| Crystal | Space group | System | Method | Hole effective mass (harmonic mean over directions) [mₑ] | Strain energy [meV/atom] | Average of the two in-plane principal stresses (tension taken as positive) [GPa] |
|---|---|---|---|---|---|---|
| ScIn2GaO6 | R3, no. 146 | under biaxial strain of -1% in the (0001) plane | LDA | 3.031 | 2.570 | -3.671 |